First-principles data

According to r²SCAN, an isolated K impurity in YGa$_2$ (P6/mmm) has a heat of solution of K on Y's site of 0.61 eV, a heat of solution of K on Y's site at saturation of 1.21 eV, a change of volume by one atom of K on Y's site of 12.1 Å³ and a binding energy of K on Y's site with a vacancy of 0.14 eV.